Calculated properties

When antiperovskite AlCCo₃ is calculated with r2SCAN meta-GGA, the theoretical energy gap is 0.00 eV.
When Cs2TiBr6 (Fm-3m) is calculated with HSEsol, the V/N is 33.6 Å3/atom.
When CrO₆Sr₂V (P6₃mc) is calculated with r2SCAN+U, the formation energy per atom is -2.82 eV per atom.
When MnN₃Zr₂ (Immm) is calculated with r2SCAN meta-GGA, the net magnetization is 0.00 μB/atom.
We ran r2SCAN meta-GGA on C₃Fe₃Y₄ (Pm3̄n) and found that its density is 4.92 g/cm³, its decomposition energy ΔEd (compound minus competing phases) is 79 meV atom⁻¹, its cohesive energy is 5.56 eV per atom and its density of states at the Fermi level is 0.50 per eV per atom.
When TiICl2 (C2/m) is calculated with r2SCAN+rVV10, the maximum on-site magnetic moment is 0.82 Bohr magnetons, the magnetic polarization J is 0.10 T and the E(lowest non-FM order) − E(FM) is 4 meV per magnetic atom.
We ran r2SCAN+U on Na5Ni3F18 (P312) and found that its formation energy per atom is -2.08 eV per atom.
We ran HSE06 hybrid DFT on CuNa₂Se₃Y (P6₃/mmc) and found that its formation energy per atom is -1.41 eV per atom.